Simulation summary

[HSE] hexagonal Fe3GaSi2 in P6/mmm, no. 191, neutral interstitial C atom (C_i), periodic cell with 36 atoms (remark: doubtful): total spin magnetic moment of the cell = 37.89 μ_B
[HSE] LaCN2F in P21/m: mean atomic volume = 13.5 Å3/atom
[r²SCAN] cubic silver tetracyanoborate in P-43m, no. 215, Au atom occupying a B lattice site (Au_B), substituted fraction x = 1/4: calculated max. energy gap near EF = 3.081 eV, calculated ε(lowest unoccupied) − ε(highest occupied) = 3.081 eV
[PET-OMat-S (machine-learned potential)] monoclinic ordered Cd0.4Zn0.6Te0.2S0.2Se0.6 in Pm, no. 6: transverse elastic wave velocity in the polycrystal = 2.005 km/s, θD from elastic constants = 224.1 K
[DD-r²SCANH] In2STe2 in Cm, neutral In vacancy, 35-atom cell: total spin magnetic moment of the cell = 1 μ_B, maximum site-projected spin moment = 0.330 μ_B
[HSEsol] orthorhombic calcium hafnium sulfide in Pnma, no. 62: calculated min. direct gap = 2.196 eV
[r²SCAN+SOC] orthorhombic LaIrAl (010) surface in Pnma, no. 62, 8.5 Å thick film (remark: doubtful: it includes the strain energy of another functional's geometry): surface energy σ = 1.21 J/m2
[HSE] LaBiO4, thin film exposing the (001) face, thickness t ≈ 10 Å (ordered-cell indices), Se substitution at the outermost O sites: IP = 6.29 eV
[LDA] PbZr3O7 in P21/m, F substituting for O (site 6 of 7), 1 in 28: total spin magnetic moment of the cell = 1 μ_B, maximum site-projected spin moment = 0.304 μ_B
[MACE-MPA-0 (machine-learned potential)] cubic NiPdCuSn in F-43m, no. 216: mean atomic volume = 14.6 Å3/atom
[HISS] trigonal trigermanium tetranitride in P31c, no. 159, Li atom occupying a Ge lattice site (Li_Ge) (site 1 of 2), substituted fraction x = 1/12: calculated ε(lowest unoccupied) − ε(highest occupied) = 2.149 eV, total spin magnetic moment of the cell = 3 μ_B, maximum site-projected spin moment = 0.710 μ_B
[r²SCAN] Ti3TaAl2C2 in P3m1: cell parameter a = 3.053 Å, length of lattice vector c = 13.80 Å